Computed values

bare Ru(0001) versus methylated amorphous SiO2 (a model of SiOCH), with 2.8 Si-CH3 and 1.4 OH per nm², initial uptake of bis(cyclopentadienyl)ruthenium after the inhibitor bis(dimethylamino)dimethylsilane (100 Pa; a full layer wherever it stays), precursor at 10 Pa by transition-state theory on optB88-vdW//r2SCAN+rVV10 (no better than guessing on published processes) (remark: r2SCAN+rVV10 missed its lab check on sticking probabilities; first steps on ideal surfaces, not a film's selectivity; one patch of a glass that a learned potential made; the slab may have a lower form; this approach missed its lab check on selectivity; uptake on Ru(0001) may be too high) => log10 of the uptake rate on Ru(0001) over that on SiOCH (150 °C) 14.6, log10 of the uptake rate on Ru(0001) over that on SiOCH (250 °C) 10.9, log10 of the uptake rate on Ru(0001) over that on SiOCH (350 °C) 8.4